optB88-vdW run on TaWS4, freestanding sheet, +3.6% biaxial strain in its plane finished: lowest q = 0 optical phonon frequency ν_opt (minus sign if imaginary) = 110.1 1/cm
r2SCAN meta-GGA run on BaLiAgGeSe4 (I-4, No. 82), +1% uniaxial strain along [001] finished: E_strained − E_unstrained = 0.248 meV/atom, σ (uniaxial, tension positive) = 0.290 GPa
LAK run on MgSnP2 (Ima2, No. 46) (remark: doubtful: it includes the strain energy of another functional's geometry) finished: ΔEf = 0.0 eV atom⁻¹
DFT (PBE) run on rutile hafnium(IV) oxide (P4_2/mnm, No. 136) finished: total energy with respect to the P21/c structure = 13.28 meV/atom
PBE+D3(BJ) run on NbWS3Se (P3m1), -2% biaxial strain in the (0001) plane finished: lattice constant a = 3.185 angstrom, lattice parameter c = 12.28 angstrom, density ρ = 6.960 g/cm3, ⟨dNN⟩ = 2.443 angstrom, shortest center-to-vertex distance in the S coordination polyhedron = 2.413 angstrom, maximum distance from S to its first-shell neighbors = 2.427 angstrom
DFT (PBE) run on Mo2N (dimolybdenum nitride) (R-3m, No. 166), +1.5% uniaxial strain along [0001], other dimensions held finished: DOS near EF (about ±0.2 eV) = 0.568 states/eV per atom, average band velocity magnitude at EF = 4.015 10⁵ m/s
DFT (PBE) run on ordered Ga0.5Al0.5P (P3m1, No. 156) finished: mean atomic volume = 21 Å³ per atom
MACE-MPA-0 (machine-learned potential) run on Hf5NbC4 (P-3m1, No. 164) (remark: without LO-TO splitting) finished: highest-frequency Γ mode without LO–TO splitting = 591 1/cm